At the r²SCAN+rVV10//rev-vdW-DF2 level, NH2 adsorbed on C6H6-precovered Mo(110) with 1.1 C6H6 per nm² (in-plane cell area 1.75 nm²) (remark: the same calculation in rev-vdW-DF2 missed its lab check on clean surfaces; the clean surface's cell may differ in width) shows a ΔΔE_ads vs. clean surface (positive = weaker binding) of 0.07 eV.
According to RPBE//rev-vdW-DF2, Rh(CH2CHCH2)2 adsorbed on CO-precovered Rh(111) with 5.7 CO per nm² (in-plane cell area 1.57 nm²) (remark: the same calculation in rev-vdW-DF2 missed its lab check on clean surfaces; the clean surface's cell may differ in width) has a ΔΔE_ads vs. clean surface (positive = weaker binding) of 0.35 eV.
According to r²SCAN+rVV10//rev-vdW-DF2, Ni(acac)2 adsorbed on Al/Ni-terminated NiAl(110) precovered with 7.3 CH3 per nm² (1.64 nm² cell, acac: acetylacetonate) (remark: the same calculation in rev-vdW-DF2 missed its lab check on clean surfaces; it binds differently on the clean surface) has a ΔΔE_ads vs. clean surface (positive = weaker binding) of 1.23 eV.
According to optB88-vdW//rev-vdW-DF2, CH3CH2O adsorbed on (0001)-oriented ruthenium after prior adsorption of 1.9 C₅H₅ groups per nm² (in-plane cell area 1.59 nm²) (remark: the same calculation in rev-vdW-DF2 missed its lab check on clean surfaces; the clean surface's cell may differ in width) has a ΔΔE_ads vs. clean surface (positive = weaker binding) of 0.16 eV.
According to optB88-vdW//rev-vdW-DF2, atomic Cu adsorbed on Al-terminated θ-CuAl2(001) precovered with 10.9 Al per nm² (in-plane cell area 1.46 nm²) (remark: the same calculation in rev-vdW-DF2 missed its lab check on clean surfaces; the surface itself rearranges) has a ΔΔE_ads vs. clean surface (positive = weaker binding) of -0.72 eV.
According to r²SCAN+rVV10//rev-vdW-DF2, Si3H8_ad on the mixed Ni–Si termination of NiSi(111) already covered by Si adatoms at an areal density of 2.6 nm⁻² (in-plane cell area 1.16 nm²) (remark: the same calculation in rev-vdW-DF2 missed its lab check on clean surfaces; an adsorbed state may be short-lived) has a ΔΔE_ads vs. clean surface (positive = weaker binding) of 0.14 eV.
According to r²SCAN+rVV10//rev-vdW-DF2, Co(EtCp) adsorbed on Si-terminated CoSi2(111) precovered with 16.1 Si per nm² (1.49 nm² cell) (remark: the same calculation in rev-vdW-DF2 missed its lab check on clean surfaces; the clean surface's cell may differ in width) has a ΔΔE_ads vs. clean surface (positive = weaker binding) of 0.35 eV.
At the RPBE//rev-vdW-DF2 level, SiH3 adsorbed on Ir(111) with an Si precoverage of 7.8 nm⁻² (in-plane cell area 1.03 nm²) (remark: the same calculation in rev-vdW-DF2 missed its lab check on clean surfaces; an adsorbed state may be short-lived) shows a ΔΔE_ads vs. clean surface (positive = weaker binding) of 0.19 eV.